Calculated properties

* monoclinic HgTe3Zn2 (space group Cc, No. 9): DFT-PBEsol effective mass of electrons 0.04 m₀